Calculated properties

According to r2SCAN on HSE06 geometries, the (Cl_C + O_i) complex in 4H-silicon carbide in P6_3mc, #186 (4H polytype, charge 0, spin 1/2, on the quasi-cubic site of C, about Cs symmetry, nucleus: C with 4 Si at 1.85 to 1.89 Å, 1.85 Å from the atom with the most spin, mean of 2 alike) has a Voronoi atomic spin population ρ of 0.036 electrons.

According to r2SCAN on HSE06 geometries, the (Va_Hf + Va_O) complex in monoclinic hafnium oxide (charge -1, spin 1/2, on the O site with 3 Hf at a mean 2.08 Å, about C1 symmetry, nucleus: Hf with 7 O at 2.04 to 2.26 Å, 4.6 Å from the atom with the most spin) (remark: this charge is never the stable one) has a Voronoi atomic spin population ρ of 0.002 electrons.

According to HSE, Cu on Ga's site in β-Ga2O3 in C2/m (charge -1, spin 1/2, on the Ga site with 6 O at a mean 2.00 Å, about C1 symmetry, nucleus: Cu with 6 O at 1.95 to 2.25 Å, part of the defect and with the most spin) has a Voronoi atomic spin population ρ of 0.797 electrons, a s-projected spin magnetization within the atom's PAW sphere of 0.009 electrons, a p contribution to the site's PAW-sphere spin magnetisation of -0.001 electrons and an atomic d spin population ρd (PAW sphere) of 0.796 electrons.

According to r2SCAN on HSE06 geometries, a Nb_Si center in diamond cubic silicon in Fd-3m, #227 (charge 0, spin 1/2, about D2d symmetry, nucleus: Nb with 4 Si at 2.51 to 2.52 Å, part of the defect and with the most spin) has a Voronoi atomic spin population ρ of 0.757 electrons.

According to PBEsol on HSE06 geometries, the (Va_N + Va_Si) complex in disilicon dinitride oxide in Cmc2_1, #36 (charge +1, spin 1, about C1 symmetry, nucleus: Si with 1 O at 1.62 Å and 3 N at 1.72 to 1.74 Å, 1.72 Å from the atom with the most spin, mean of 2 alike) has a Voronoi atomic spin population ρ of 0.004 electrons.

At the PBEsol on HSE06 geometries level, a Cu_Si center in zinc-blende Si0.5Ge0.5 in F-43m, #216 (an ordered alloy, charge 0, spin 1/2, about Cs symmetry, nucleus: Si with 4 Ge at 2.40 Å, 6.07 Å from the atom with the most spin) (remark: not the lowest state that a search found; not HSE06's ground state; probably depends on the cell's size; a mean over unlike nuclei or directions; sensitive to the k-mesh) shows a Voronoi atomic spin population ρ of 0.014 electrons.

At the PBEsol on HSE06 geometries level, a Fe_Ga center in IGZO in P2/m, #10 (Ga and Zn ordered in rows, charge +1, spin 2, about Cs symmetry, nucleus: Fe with 5 O at 1.81 to 1.98 Å, part of the defect and with the most spin) shows a Voronoi atomic spin population ρ of 3.141 electrons.

According to HSE, the (Ge_Si + Va_O) complex in α-quartz silica (charge +1, spin 1/2, about C1 symmetry, nucleus: Si with 4 O at 1.61 to 1.62 Å, 3.2 Å from the atom with the most spin) (remark: this charge is never the stable one) has a Voronoi atomic spin population ρ of 0.007 electrons, a s-projected spin magnetization within the atom's PAW sphere of 0.003 electrons, a p contribution to the site's PAW-sphere spin magnetisation of 0.005 electrons and an atomic d spin population ρd (PAW sphere) of 0.002 electrons.

According to HSE, the (Va_In + Va_P) complex in zinc-blende indium phosphide (charge +1, spin 1/2, about Cs symmetry, nucleus: In with 4 P at 2.52 to 2.62 Å, 6.36 Å from the atom with the most spin, mean of 2 alike) has a Voronoi atomic spin population ρ of 0.007 electrons, a s-projected spin magnetization within the atom's PAW sphere of 0.002 electrons, a p contribution to the site's PAW-sphere spin magnetisation of 0.006 electrons and an atomic d spin population ρd (PAW sphere) of 0.001 electrons.

According to r2SCAN on HSE06 geometries, a Ti_Si center in beta-silicon nitride in P6_3/m, #176 (charge -2, spin 1, about Cs symmetry, nucleus: Si with 4 N at 1.65 to 1.77 Å, 2.82 Å from the atom with the most spin) has a Voronoi atomic spin population ρ of 0.027 electrons.

According to DD-PBE0 on HSE06 geometries, the (H_i + H_i) complex in ordered Hf0.5Zr0.5O2 in Pc, #7 (polar orthorhombic phase, Hf and Zr in alternate (001) planes, charge -1, spin 1/2, about C1 symmetry, nucleus: Hf with 7 O at 2.06 to 2.24 Å, 6.36 Å from the atom with the most spin, mean of 2 alike) (remark: this charge is never the stable one) has a Voronoi atomic spin population ρ of 0.008 electrons.

At the r2SCAN on HSE06 geometries level, a N_O center in rutile germanium dioxide (charge +2, spin 1/2, about C1 symmetry, nucleus: Ge with 5 O at 1.76 to 2.18 Å and 1 N at 1.86 Å, 1.86 Å from the atom with the most spin) (remark: this charge is never the stable one) shows a Voronoi atomic spin population ρ of -0.008 electrons.

At the HSE level, interstitial P in zinc-blende GaP in F-43m (charge 0, spin 1/2, about Cs symmetry, nucleus: Ga with 4 P at 2.36 to 2.37 Å, 5.42 Å from the atom with the most spin, mean of 2 alike) shows a Voronoi atomic spin population ρ of 0.010 electrons, a s-projected spin magnetization within the atom's PAW sphere of 0.002 electrons and a p contribution to the site's PAW-sphere spin magnetisation of 0.007 electrons.

According to HSE, the (Va_O + Va_O) complex in hexagonal lanthanum oxide (charge -2, spin 1, on the O site with 6 La at a mean 2.73 Å and the O site with 4 La at a mean 2.39 Å, about Cs symmetry, nucleus: La with 6 O at 2.35 to 2.77 Å, 3.74 Å from the atom with the most spin) has a Voronoi atomic spin population ρ of 0.113 electrons, a s-projected spin magnetization within the atom's PAW sphere of 0.003 electrons, a p contribution to the site's PAW-sphere spin magnetisation of 0.006 electrons, an atomic d spin population ρd (PAW sphere) of 0.026 electrons and a f-electron spin density integrated over the atomic PAW sphere of 0.011 electrons.

According to PBEsol on HSE06 geometries, the (N_O + Va_O) complex in monoclinic zirconia (charge 0, spin 1/2, on the O site with 4 Zr at a mean 2.21 Å and the O site with 3 Zr at a mean 2.09 Å, about C1 symmetry, nucleus: Zr with 6 O at 2.04 to 2.27 Å, with the most spin) has a Voronoi atomic spin population ρ of 0.277 electrons.